When the initial uptake of tricarbonyl(trimethylenemethane)ruthenium after the inhibitor trimethoxy(propyl)silane (100 Pa; a layer with a one-molecule gap in each cell wherever it stays) on clean ruthenium (0001) versus OH-terminated amorphous TiO2 (4.1 OH/nm²) (precursor partial pressure 10 Pa) is calculated with transition-state theory on rev-vdW-DF2//r²SCAN+rVV10 (no better than guessing on published processes) (remark: this method missed its lab check on sticking probabilities; first steps on ideal surfaces, not a film's selectivity; one patch of a glass that a learned potential made; this approach missed its lab check on selectivity; uptake on Ru(0001) may be too high), the log10[uptake rate on Ru(0001) / uptake rate on TiO2] at 150 °C is 12.7.